Calculated properties

ordered HgSe0.4Te0.6 (No. 160) by DFT (PBEsol) -> V/N 32.2 Å³/atom
LiPbIrH6 (No. 216) by r2SCAN+rVV10 -> V/N 10.6 Å³/atom